Calculations on the reaction 3 Ni(acac)2(g) + AlCl3(g) + 9/2 H2(g) → Ni3Al(s) + 6 CH3CCC(CH3)O(g) + 3 HCl(g) + 6 H2O(g) (acac: acetylacetonate) with RPBE//rev-vdW-DF2 (remark: this method missed its lab check, putting depositions too far uphill) yield a ZPE-uncorrected reaction energy (electronic energies only) of 9.97 eV, a ΔG at 200 °C with each gas at 1 bar of 3.10 eV, a ΔG at 300 °C with each gas at 1 bar of 1.68 eV and a ΔG at 400 °C with each gas at 1 bar of 0.28 eV. With r2SCAN ΔSCF on r2SCAN+rVV10 geometries, we obtain for an N atom (bonded to 2 C and Al; accepting an H bond from N; one of 3 alike) of intact adsorbed Al(NMe2)3 on Si3N4(0001) (β phase, NH2: 6.0 nm⁻², NH: 6.0 nm⁻²) (adsorbed at an areal density of 0.67/nm²) (remark: its lab check passed, but had no case like this) a N 1s core-level binding energy (CLBE, from the surface's pre-adsorption vacuum level, aligned to one measured peak) of 401.22 eV, a N 1s CLS relative to the substrate component of 0.80 eV, a N 1s BE shift from the substrate line (initial-state part only) of 0.09 eV and a ΔBE_final(N 1s) vs. substrate peak of 0.71 eV. Calculations on the reaction O-H* + Hf(NMe2)4 → O-Hf(NMe2)3* + HNMe2 (Hf(NMe2)4 = tetrakis(dimethylamido)hafnium) at a full inhibitor layer of pivalic acid (bound by tBuCOOH + OH* → C5H9O2* + H2O; 3.3 per nm²) on amorphous HfO2 with 6.7 OH per 100 Å² of surface (in-plane cell area 1.19 nm²) with rev-vdW-DF2//r2SCAN+rVV10 (remark: not checked against measurements; a surface atom is drawn up, over an unknown barrier; one patch of a glass that a learned potential made) yield a ΔE_rxn (separated reactants → adsorbed products) of 1.05 eV and a ΔEr for non-interacting reactants going to non-interacting products of 1.06 eV. With DFT-r2SCAN, we obtain for interstitial O at the metastable form of the coincidence interface of RuAl(110) with O-terminated α-quartz SiO2(0001) (most stable interstitial site, solute density one per 1.26 nm², cells matched 10:6 at the surfaces, in-plane twist 0°, SiO2 strains 1.1% and -1%) (remark: not checked against measurements; an idealized interface, with no sites tried inside the SiO2; the partner has distorted; the clean interface may be only metastable; may not be fully relaxed; the host has moments that may be an artifact; the interface was relaxed in a higher electronic state) a segregation energy referenced to an interstitial site in bulk RuAl (negative values favor segregation) of -2.76 eV. With a collision-limit estimate on r2SCAN-D4//PBE0-D3(BJ), we obtain for the gas-phase reaction Ge(NMe2)2(OiPr)2 → Ge(NMe2)2(OiPr) + OiPr (remark: not checked against measurements) an upper bound on log10(k∞/s⁻¹) at 200 °C of -17.6, an upper bound on log10(k∞/s⁻¹) at 300 °C of -10.8 and an upper bound on log10(k∞/s⁻¹) at 400 °C of -6.0. Calculations on gaseous SnF4(OMe2) (name: (dimethyl ether)tetrafluorotin) with binary-encounter-Bethe (BEB) theory on Hartree-Fock orbitals with an ωB97M-V threshold (remark: not checked against measurements) yield a maximum total electron ionization cross section σ_max of 12.7 Å² and an E(σ_max) for electron-impact ionization of 104 eV. Calculations on a surface Al atom (bonded to F and 2 O, and to F of the adsorbate; 1.0 Å below the adsorbate-free surface's top heavy atom) beside intact adsorbed SiF4 on amorphous Al2O3 with 7.2 F atoms/nm² (adsorbed at an areal density of 0.90/nm²) with r2SCAN+rVV10 (remark: one small patch, and a learned potential made the glass; the surface is metastable, as it has a lower form; at best metastable, as a reacted form is lower; a bond of the surface opens) yield a r(Al-F) of 1.63 Å, a min. Al-O bond distance of 1.74 Å, a longest Al–O bond length of 1.79 Å and a distance from surface Al to the bonded F atom of the adsorbate of 1.76 Å. With LC-ωPBE-D3(BJ)/SMD//B3LYP-D4, we obtain for the Si–N bond-breaking reaction between HF2⁻ and a cluster mimicking silicon nitride (Si(NH2)2(OH)-N(SiH3)2) under aqueous conditions (associative attack at 1 molar etchant, with 3 more water molecules included explicitly) (remark: this method missed its lab check; the change with temperature is unreliable; probably overstates the barrier, as another protonated group would leave first; ωB97M-V's Si-N barriers are far below those from measured etch rates) a log₁₀(k_TST/s⁻¹) per bond (80 °C, [etchant] = 1 M) of 4.0. Calculations on pinacolborane adsorbed on Mo (110), bare (in-plane cell area 1.12 nm², pressure of the gas 10 Pa) with transition-state theory on rev-vdW-DF2//r2SCAN+rVV10 (remark: this method missed its lab check on desorption) yield a log10(equilibrium coverage) of the molecularly adsorbed species at 250 °C, as a fraction of sites and with reactions neglected of 0.0. With LAK on r2SCAN geometries, we obtain for an In atom (bonded to 5 O; 3.97 Å from the defect) at interstitial H (charge -1; as H on metal; nearest metals Zn at 1.6 Å, In at 2.1 Å, Ga at 2.3 Å, Ga at 2.9 Å and Ga at 3.0 Å) in amorphous InGaZnO4 generated with a cooling rate of 270 K/ps (remark: such values missed their lab check, which had only other elements; a learned potential made the glass; usually not the lowest form at this charge) a ¹¹⁵In nuclear quadrupole coupling constant (C_Q) of 341 MHz. With transition-state theory on RPBE//r2SCAN+rVV10, we obtain for the etch step (*NH)2(*O)Si(OH) + HF(g) → (*NH)(*O)SiF(OH) + *NH2 (HF breaking the Si-N back bond) on amorphous Si2N2O with 1.7 NH2, 3.4 OH and 3.4 NH per nm² (at the Si that starts bonded to O at 1.62, O at 1.66, N at 1.70 and N at 1.73 Å, whose 1.73 Å bond breaks, 1.18 nm² cell) (remark: r2SCAN+rVV10 missed its lab check on barriers; a higher saddle may lie on the way; its edge-sharing tetrahedra may be unusually reactive; one patch of a glass that a learned potential made; one site of one small amorphous model; the surface is metastable, as it has a lower form) a common logarithm of the rate in s⁻¹ per empty site for crossing the barrier from the gas at 1 Torr and 250 °C of -3.4, a common logarithm of the rate in s⁻¹ per empty site for crossing the barrier from the gas at 1 Torr and 600 °C of -1.2, a base-10 logarithm of the first-order rate constant in s⁻¹ for reaction of the adsorbed reactant at 25 °C of -4.0, a base-10 logarithm of the first-order rate constant in s⁻¹ for reaction of the adsorbed reactant at 250 °C of 3.0 and a base-10 logarithm of the first-order rate constant in s⁻¹ for reaction of the adsorbed reactant at 600 °C of 6.7. Calculations on wurtzite-type Al0.75Sc0.25N with yttrium substituted on 16.7% of the cation sites ((0001) epitaxial film, -3% biaxial strain, alloy modeled by one Al28Sc12Y8N48 SQS) with r2SCAN+rVV10 yield an effective CN of N of 3.6 and a mean bond length at N sites of 1.951 Å. Calculations on PtF6* + H* → PtF5* + HF* on the Si-terminated PtSi(011) surface (b < a < c) with RPBE//rev-vdW-DF2 (remark: this method puts whole depositions too far uphill) yield a reaction energy at infinite separation of the adsorbed species of -0.13 eV. With r2SCAN+rVV10//rev-vdW-DF2, we obtain for the reaction AlH(CH3)2Cl* → AlH(CH3)Cl* + CH3* on Al-terminated θ-CuAl2(001) (remark: the same calculation in rev-vdW-DF2 missed its lab check; an adsorbate has partly split) a forward barrier Ea,fwd, referenced to the adsorbed reactant of 0.38 eV. With harmonic transition-state theory on rev-vdW-DF2, we obtain for CH2C(CH2)NCCHN* → CH2C(CH2)NC* + HCN* on Ni-terminated δ-Ni2Si(100) (b < a < c) (remark: this method missed its lab check on barriers) a log10 of the forward rate constant in s⁻¹ at 200 °C of 2.3, a log10 of the forward rate constant in s⁻¹ at 300 °C of 4.4, a log10 of the forward rate constant in s⁻¹ at 400 °C of 5.8 and a base-10 logarithm of the per-site reverse rate constant in s⁻¹ at 300 °C and unit coverages of 4.5. Calculations on the cleavage of the Si–O bond by aqueous H2F3⁻ in the Si(OH)3-OSiH3 cluster model of SiO2 (microsolvated by 3 extra waters, 1 mol/L etchant, associative route, not the most favorable path found) with ωB97M-V/SMD//B3LYP-D4 (remark: this method missed its lab check) yield a Gibbs energy of activation at 25 °C taken as the largest increase from the reactants or any preceding minimum of 48.8 kJ mol⁻¹. Calculations on a N vacancy complexed with a Ga vacancy in alpha-GaN (M_tot = 1 μ_B at q = +3, M_tot = 2 μ_B at q = +2) with DD-r2SCAN (remark: the spin is unsure; may be a broken-symmetry spin state) yield a (+3/+2) defect level above the top of the valence band of 0.43 eV and a (+3/+2) defect level below the bottom of the conduction band of 3.26 eV. Calculations on gaseous Rh(MeCp)(CO)⁺ (doublet, cation of: carbonyl(methylcyclopentadienyl)rhodium) with ωB97X-D3(BJ) yield a minimum center–ligand bond length r(Rh–C) of 1.964 Å, a largest Rh–C separation between centre and ligand of 2.245 Å and a C-Rh-MeCp angle of 130 degrees. Calculations on the electron-induced dipolar dissociation of gaseous NClBr into Br⁻ and NCl⁺ with B2GP-PLYP-D3(BJ)//ωB97X-D3(BJ) (remark: not checked against measurements) yield a 0 K thermochemical limit for the reaction of 8.98 eV. With DFT-r2SCAN, we obtain for an O atom (neighbours Ga at 1.84 Å (which has 4 O), Ga at 1.84 Å (4 O), Zn at 1.96 Å (3 O); 3.66 Å from the defect) at an O vacancy holding one H (charge 0; as H on metal; the missing O was bonded to 4 Zn; nearest metals Zn at 2.0 Å, Zn at 2.0 Å, Zn at 2.0 Å, Zn at 2.2 Å and Zn at 3.2 Å) in amorphous In-Ga-Zn oxide (In:Ga:Zn = 1:3:6) (remark: a learned potential made the glass; it may ionize in a larger cell; this form is never the stable one in HSE06) a s-projected atomic spin population (PAW sphere) of 0.005 electrons and a p-orbital spin population in the atom's PAW sphere of 0.033 electrons. With DFT-HSE06, we obtain for Hf migration by the interstitial mechanism in zinc-blende SiGe (F-43m) (an ordered alloy, path: the lowest for long-range travel, charge +1) (remark: a change of spin could lower the barrier; not checked against measurements) a ΔP_min, lowest principal value of the transition-state elastic dipole tensor less the orientational average of the ground-state one (P > 0 for expansion) of 1.6 eV, a middle eigenvalue of ΔP = P_saddle − ⟨P_ground state⟩, with ⟨ ⟩ the average over orientations (positive for lattice expansion) of 8.8 eV and a ΔP_max, largest principal elastic dipole of the transition state after subtracting the orientation-averaged ground-state dipole (positive for dilatation of the crystal) of 8.8 eV. Calculations on the gas-phase dissociative ionization e⁻ + PEt → P + C2H5⁺ + 2 e⁻ with B2GP-PLYP-D3(BJ)//ωB97X-D3(BJ) (remark: not checked against measurements) yield a 0 K thermochemical limit for the reaction of 10.62 eV. With r2SCAN on HSE06 geometries, we obtain for C on N's site next to a vacancy of N in wurtzite AlN (P63mc) (charge +3, spin 1/2, about Cs symmetry, nucleus: C with 4 Al at 1.89 to 2.08 Å, part of the defect and with the most spin) (remark: in a test radical the isotropic part was over 25% off the all-electron value) an isotropic ¹³C hyperfine coupling constant of 71.5 MHz and a b(¹³C) (where A∥ = a + 2b) of 55.4 MHz. Calculations on (CH)_Se in free-standing monolayer 2H-WSe2 with r2SCAN+rVV10 yield a charge state with the lowest formation energy at midgap EF of -1 e. With scalar-relativistic ωB97M-V, we obtain for a two-atom system of uncharged Ne and P in free space (most stable electronic state found, E = 0 for the dissociated atoms) (remark: not checked against measurements) a potential energy of interaction with the atoms 2.4 Å apart of 0.434 eV, a potential energy of interaction with the atoms 2.6 Å apart of 0.218 eV, a potential energy of interaction with the atoms 2.8 Å apart of 0.106 eV and a potential energy of interaction with the atoms 3 Å apart of 0.048 eV. With r2SCAN+rVV10 on rev-vdW-DF2 geometries, we obtain for an ordered monolayer of the phosphonic acid C4H11O3P (R-PO(OH)2 → RPO3H* + ½ H2, R = butyl) on bare (110)-oriented tantalum surface (3.72 × 10¹⁴ molecules/cm², 2 per cell) (remark: not checked against measurements) an energy change per molecule on reaction of the gas with the uncoated surface (negative if energy is released) of -3.50 eV and a bare-substrate work function of 5.00 eV. With r2SCAN on HSE06 geometries, we obtain for O in an interstitial position complexed with N on a lattice site in diamond cubic Si (charge 0, spin 1/2, about C1 symmetry, nucleus: Si with 4 Si at 2.35 to 2.36 Å, 5.84 Å from the atom with the most spin) a spin-up minus spin-down electron count in the atom's Voronoi cell of 0.019 electrons. With DFT-HSE06, we obtain for wurtzite-type AlN with lutetium substituted on 16.7% of the cation sites (σ = 0, single SQS configuration, Al40Lu8N48) (remark: this method missed its lab check) a calculated Eg (counting any defect levels) of 4.88 eV. With rev-vdW-DF2, we obtain for the CH3CHCH2/TiSi2(021) adsorption system (C49 phase, Si outermost layer, axes ordered a < c < b) (remark: this method missed its lab check) an adsorbate binding energy (negative = attractive) of -1.12 eV and a formation energy with CH4(g) and H2(g) as reference states of 1.71 eV. With r2SCAN + SOC + Boltzmann transport with a constant mean free path, we obtain for Pt5SbSi (P4/mmm) (at the r2SCAN equilibrium geometry) (remark: the same calculation in r2SCAN missed its lab check) a nH(295 K) from the magnitude of the mean Hall coefficient of 2.35 ×10²² cm⁻³ and a μH/λ at 295 K (mean free path λ in nm) of 1.56 cm²/Vs. With optB88-vdW//rev-vdW-DF2, we obtain for HCN* dissociation to CN* + H* on the CoSi2(110) surface exposing both Co and Si (remark: not checked against measurements) a reaction energy at infinite separation of the adsorbed species of 0.38 eV. Calculations on the reaction Hf(NMe2)4 → C8H23HfN4* + H* (by C-H scission; Hf(NMe2)4 = tetrakis(dimethylamido)hafnium) at a full inhibitor layer of (diethylamino)trimethylsilane (bound by SiMe3(NEt2) → SiC7H18N* + ½ H2; 2.0 per nm²), less one molecule per cell, on W (110), bare (in-plane cell area 1.48 nm²) with optB88-vdW//r2SCAN+rVV10 (remark: not checked against measurements; an unconfirmed saddle) yield a transition-state energy referenced to the reactants at infinite separation of -1.30 eV, an ETS − EIS, with the adsorbed state as initial state (IS) of 0.27 eV and an inhibitor-induced shift in transition-state energy (inhibited minus uninhibited surface, each at its best site) of 1.62 eV.